Calculations on a N atom occupying a C lattice site (next to 1 Si and 3 Ti) in TiWSi₃C₅ [P3m1] (1 of 20 replaced) with GAM (remark: doubtful: the cells may differ in a second way, such as a distortion that only some of them made, so their differences needn't come from the stated change) yield an average DOS within approximately ±0.4 eV of the Fermi level of 0.287 states/eV per atom.
Calculations on a neutral La vacancy in La2ZrPd9 [P4/mmm] (24-atom cell) with GGA-PBEsol yield an average DOS within approximately ±0.4 eV of the Fermi level of 0.565 states/eV per atom.
Calculations on Si substituting for C in MoMnGaC [P63mc] (1 in 8) with r2SCAN+rVV10 yield an average DOS within approximately ±0.4 eV of the Fermi level of 0.436 states/eV per atom, a spin polarisation in the vicinity of the Fermi level of -18.28 %, a total magnetic moment per cell of 16.86 μB and a max. atomic spin moment ms of 2.982 μB.
Calculations on a vanadium atom occupying a Mn lattice site (next to 12 Mn) in FeMn₇ [Fm3̄m] (1 of 28 replaced) with GGA-PBEsol yield an average DOS within approximately ±0.4 eV of the Fermi level of 1.393 states/eV per atom.